First-principles data

a-GeSe$_2$, reaction Ge-Se + H2S → Ge-SH + H-Se of one molecule with one Ge-Se bond, search over bonds of this kind, lowest result by rev-vdW-DF2 on r2SCAN+rVV10 geometries (remark: the same calculation in r2SCAN+rVV10 missed its lab check on reaction energies; a learned potential made the glass) → reaction energy ΔE referenced to the isolated molecule and the bare glass, negative if favorable -0.13 eV
clean 4H-SiC(11-20), etch step SF4(g) → F (on 1 Si) + SF3 (on 1 C) (SF4 breaking its S-F bond), lateral cell area of 1.07 nm² by RPBE//r2SCAN+rVV10 (remark: not checked against measurements) → reaction energy ΔE$_r$ from the isolated reactants to the product -1.82 eV
clean NiO(100), etch step *OH + *OH → *O + H2O(g) (H2O forming from OH and a neighbouring OH; once the site has reacted with 2 HBr), lateral cell area of 1.38 nm² by r2SCAN+rVV10 (remark: not checked against measurements; no Hubbard U; other bonds change too; the initial surface may have a lower form) → reaction energy including product desorption 1.18 eV
the reaction HfH(NH2)Cl* → HfHCl* + NH2* on Hf/N-terminated HfN(100) by RPBE//rev-vdW-DF2 (remark: this method puts whole depositions too far uphill) → Δ$_r$E for separately adsorbed species 0.78 eV
the reaction Co(CO)2(NO)* → Co(CO)2* + NO* on Co/Si-terminated CoSi2(110) by optB88-vdW//rev-vdW-DF2 (remark: this method puts whole depositions too far uphill) → Δ$_r$E for separately adsorbed species -0.02 eV
loss of one I atom from adsorbed SiI$_2$N(CH$_3$)$_2$ to the Si/Ti-terminated Ti$_5$Si$_3$(0001) surface, leaving SiIN(CH$_3$)$_2$* and I* by optB88-vdW//rev-vdW-DF2 (remark: not checked against measurements; the program warned about an electronic state) → Δ$_r$E for separately adsorbed species -1.30 eV
CH$_3$CNCH$_3$* → CH$_3$NCCH$_2$* + H* on the Al-terminated Ni$_2$Al$_3$(10-11) surface by RPBE//rev-vdW-DF2 (remark: not checked against measurements) → Δ$_r$E for separately adsorbed species -0.31 eV
the reaction IrCl(CO)* → IrCl* + CO* on Si-terminated IrSi(011) (axes b < a < c) precovered with 2.5 Cl per nm², 1.57 nm² cell by optB88-vdW//rev-vdW-DF2 (remark: this method puts whole depositions too far uphill; an adsorbed state may be short-lived) → Δ$_r$E for separately adsorbed species 0.49 eV